DFT results

We ran GFN1-xTB (tight binding) on monoclinic MoW3S4Se4 in Pm and found that its harmonic mean of the directional hole effective masses is 0.764 m_e. We ran PBEsol on trigonal PdK2C2 in P-3m1 (-0.75% equibiaxial strain in (10-10)) (remark: doubtful) and found that its CBM effective mass is 0.35 m_e.